Sr8TiSb (P4/nmm) / DFT-r2SCAN / volumetric mass density: 2.97 g/cm³ / cohesive energy (E_coh): 2.38 eV per atom / D(EF): 0.66 per eV per atom
cubic Ag3Sn2Ge3As6 (I-43m, #217) / DFT-r2SCAN / volumetric mass density: 6.33 g/cm³ / energy relative to competing phases: -13 meV atom⁻¹ / cohesive energy (E_coh): 3.21 eV per atom
orthorhombic SrMgH4 (Cmc2_1, #36) / r2SCAN+rVV10 / volumetric mass density: 2.62 g/cm³ / energy relative to competing phases: -4 meV atom⁻¹ / cohesive energy (E_coh): 2.69 eV per atom
Ho3N2 (P-3m1) / r2SCAN+D4 / volumetric mass density: 9.83 g/cm³ / energy relative to competing phases: 36 meV atom⁻¹ / D(EF): 0.27 per eV per atom
tetragonal SrMg2Pd2 (I4/mmm, #139) / DFT-r2SCAN / volumetric mass density: 5.25 g/cm³ / energy relative to competing phases: 29 meV atom⁻¹ / cohesive energy (E_coh): 3.26 eV per atom / D(EF): 0.34 per eV per atom
tetragonal LiAgIn2Te4 (I-4, #82) / r2SCAN+rVV10 / volumetric mass density: 5.38 g/cm³ / energy relative to competing phases: 1 meV atom⁻¹ / cohesive energy (E_coh): 3.05 eV per atom
orthorhombic CsBaCrN3 (Cmce, #64) / DFT-r2SCAN / volumetric mass density: 5.21 g/cm³ / energy relative to competing phases: 71 meV atom⁻¹ / cohesive energy (E_coh): 4.10 eV per atom
MgBe3Te4 (P-43m) / r2SCAN+rVV10 / volumetric mass density: 4.65 g/cm³ / energy relative to competing phases: 70 meV atom⁻¹ / cohesive energy (E_coh): 3.47 eV per atom
M'-fergusonite ErTaO4 / DFT-r2SCAN / volumetric mass density: 9.53 g/cm³ / energy relative to competing phases: -69 meV atom⁻¹
Al2H (P42/mnm) / DFT-r2SCAN / volumetric mass density: 2.60 g/cm³ / energy relative to competing phases: 376 meV atom⁻¹ / cohesive energy (E_coh): 2.83 eV per atom / D(EF): 0.31 per eV per atom
Ac2Ge2O7 (Fd-3m) / DFT-r2SCAN / volumetric mass density: 8.14 g/cm³ / energy relative to competing phases: 265 meV atom⁻¹ / cohesive energy (E_coh): 5.71 eV per atom
Pb2Bi (P-3m1) / optB86b-vdW / volumetric mass density: 11.14 g/cm³ / energy relative to competing phases: 45 meV atom⁻¹ / D(EF): 0.56 per eV per atom